orthorhombic barium monosilicide (BaSi) (Pnma, orthorhombic), (0 1 0) face, 4.1 Å thin film by DFT-PBEsol => mean nearest-neighbour (NN) spacing 2.746 Å, film thickness measured between the outermost atomic centers 2.566 Å, smallest interatomic separation 2.255 Å
monoclinic vanadium pentoxide (V2O5) (P2_1/c, monoclinic), isolated sheet, 1-layer by rVV10 => VBM depth below vacuum 8.86 eV
La2AlSi (Pmc21), Ge substituting for Si, 1 in 8 by DFT (LDA) => density of electronic states g(E) within roughly 0.4 eV on either side of the Fermi level 0.907 states/eV per atom
(0 1 0)-oriented orthorhombic GaAlAsSb surface (Pmm2, orthorhombic), 10.5 Å thin film by HISS => computed minimum direct energy gap 1.841 eV
rhombohedral AgAu8Cu6 (R-3, rhombohedral) by DFT-PBEsol => atomic volume 16.0 Å³/atom
tetragonal FeNiGa2 (P4/mmm, tetragonal), substitutional Ru on the Fe site (Ru_Fe), 1-in-8 replacement by DFT-r2SCAN => density of electronic states g(E) within roughly 0.4 eV on either side of the Fermi level 0.480 states/eV per atom, spin polarization around the Fermi energy -25.63 %, net μ_spin per cell 15.15 Bohr magnetons, largest atomic spin magnetic moment 2.592 Bohr magnetons
Cu3Au-type CrPt3, substitutional Cu on the Pt site (Cu_Pt), 1-in-24 replacement by DFT-PBEsol => substitution energy 0.23 eV
Ca2NiZn7 (C222), Ag substituting for Zn (site 2 of 5), 1 in 21 by DFT-HSE06 (remark: doubtful) => substitution energy 0.16 eV
rhombohedral Sn6GeSi3 (R3m, rhombohedral) by DFT-HSE06 (remark: doubtful) => density of electronic states g(E) within roughly 0.4 eV on either side of the Fermi level 0.075 states/eV per atom
Y3FeAg (P21/m), (010) surface, 3.8 Å film by DFT-HSE06 => density of electronic states g(E) within roughly 0.2 eV on either side of the Fermi level 0.608 states/eV per atom
monoclinic tin monosulfide (SnS) (P2_1/m, monoclinic), neutral O interstitial defect (O_i), Sn-rich limit, 32-atom supercell by DFT (LDA) (remark: doubtful: it includes the strain energy of another functional's geometry) => defect formation energy -1.34 eV
Y2PdGe (Amm2), (010) surface, 3.9 Å film by WC => VBM depth below vacuum 1.60 eV